Calculated properties

Task: estimate the r²SCAN result for the (1 0 1) surface of PtSnO$_{4}$ (P2/m).
Answer: E$_{vac}$ − E$_{F}$ 6.25 eV

Q: What does r²SCAN give for the (1 0 0) surface of Sc$_{3}$Ga$_{2}$Al$_{6}$Ge (C2/m)?
A: The E$_{vac}$ − E$_{F}$ is 3.92 eV.

Task: estimate the r²SCAN result for the (1 1 4) surface of Pd$_{3}$Ag$_{2}$Au$_{3}$ (I-4m2).
Answer: E$_{vac}$ − E$_{F}$ 5.02 eV

Q: What does PBEsol give for the (001) surface of ScGeO (P4/nmm)?
A: The E$_{vac}$ − E$_{F}$ is 4.85 eV.

Task: estimate the r²SCAN result for the (0 3 1) surface of Ta$_{8}$MoGa$_{2}$Ge (Cccm).
Answer: E$_{vac}$ − E$_{F}$ 3.94 eV

Q: What does r²SCAN give for the (1 1 0) surface of Ag$_{2}$ZnIn$_{7}$ (I4/mmm)?
A: The E$_{vac}$ − E$_{F}$ is 4.06 eV.

Task: estimate the r²SCAN result for the (3 1 1) surface of LiIn$_{2}$Ga$_{4}$ (Fmmm).
Answer: E$_{vac}$ − E$_{F}$ 4.09 eV

Task: estimate the r²SCAN result for the (1 0 1) surface of SrCu$_{2}$Ga$_{8}$ (I4/mmm).
Answer: E$_{vac}$ − E$_{F}$ 3.65 eV

Task: estimate the r²SCAN result for the (1 0 3) surface of Li$_{2}$HfPt$_{2}$Au (P4/mmm).
Answer: E$_{vac}$ − E$_{F}$ 3.92 eV

Q: What does r²SCAN give for the (001) surface of PbLaBi3Nb2O11Te (P21/m)?
A: The E$_{vac}$ − E$_{F}$ is 5.94 eV.

Task: estimate the r²SCAN result for the (1 1 0) surface of marcasite-type CoTe$_{2}$.
Answer: E$_{vac}$ − E$_{F}$ 5.09 eV

Q: What does r²SCAN give for the (01-18) surface of OsIr$_{3}$Al$_{4}$ (R-3m)?
A: The E$_{vac}$ − E$_{F}$ is 5.05 eV.